Computed values

Crystal, Functional, Remark, ΔG at 200 °C with each gas at 1 bar [eV], ΔG at 300 °C with each gas at 1 bar [eV], ΔG at 400 °C with each gas at 1 bar [eV]
the reaction Mo(PF3)6(g) + 4 SiH3Cl(g) → MoSi2(s) + 6 PF3(g) + 2 SiCl2(g) + 6 H2(g), optB88-vdW//rev-vdW-DF2, "this method missed its lab check, putting depositions too far uphill", -2.42, -3.70, -4.97